* Sn2Ge3C (space group P3m1), +1.2% equibiaxial strain in (10-10): r2SCAN density of states within about 0.2 eV of the Fermi level 0.106 states/eV per atom, energy relative to the unstrained cell 3.012 meV/atom, mean in-plane stress, positive in tension 1.776 GPa
* OsSb4 (space group C2221): r2SCAN density 8.762 g/cm³, mean distance to the nearest neighbour 2.638 Å, lattice constant a 6.150 Å, lattice constant b 12.48 Å, lattice constant c 6.686 Å, mean distance from the Sb site to its 4 nearest neighbours 2.814 Å